Calculated properties

[r2SCAN+rVV10] cobalt monotelluride in P4/nmm, tetragonal: mean atomic volume = 22.0 Å³/atom
[r2SCAN] In2WO3 in P-1, triclinic: mean atomic volume = 17.1 Å³/atom
[r2SCAN] Zr9C8Sb2 in P-6m2, hexagonal: net magnetic moment μ = 0.00 μ_B/atom
[r2SCAN+U] Ga2CrO5 in P2/m, monoclinic: formation energy per atom = -2.11 eV atom⁻¹
[r2SCAN] Ti4W2N7 in P-3m1, trigonal, spin-restricted: theoretical electronic band gap = 0.00 eV
[r2SCAN+U] Sr2Ca2Cu2Fe2O9 in P4/mmm: net magnetic moment μ = 0.00 μ_B/atom
[r2SCAN] Zr2Mn3Si in P63/mmc, hexagonal (remark: the magnetic order is undecided): net magnetic moment μ = 0.00 μ_B/atom
[r2SCAN+rVV10] Y4CN2 in P4122: theoretical electronic band gap = 0.00 eV
[r2SCAN] LuMoGe in Amm2, orthorhombic: theoretical density = 10.08 g/cm^3, E_hull (compound itself excluded from the hull) = 200 meV/atom, E_coh = 5.01 eV atom⁻¹, total density of states (TDOS) at E_F = 0.40 per eV per atom
[r2SCAN+rVV10] ScGaSb2 in P3m1, trigonal: net magnetic moment μ = 0.00 μ_B/atom
[r2SCAN+rVV10] HgAlSiSb3 in C2221, orthorhombic: theoretical density = 5.82 g/cm^3, E_hull (compound itself excluded from the hull) = 93 meV/atom, E_coh = 2.93 eV atom⁻¹
[r2SCAN] Mn3ScO6 in P1, triclinic: net magnetic moment μ = 0.00 μ_B/atom
[r2SCAN] LaSc2Ge3 in P-1, triclinic: mean atomic volume = 21.9 Å³/atom
[r2SCAN+rVV10] YSbSe4 in Pnma: mean atomic volume = 26.3 Å³/atom
[r2SCAN] Li2Sr2O3 in I4/mmm, tetragonal: mean atomic volume = 14.5 Å³/atom
[r2SCAN] La3B2 in P4/mbm, tetragonal, spin-restricted: formation energy per atom = -0.29 eV atom⁻¹